DFT results

## ZrCrNi4Te6 (space group Pm)
r2SCAN+rVV10 results
remark: doubtful
⟨d_NN⟩ (Cr site, 10-fold coordination): 2.784 Å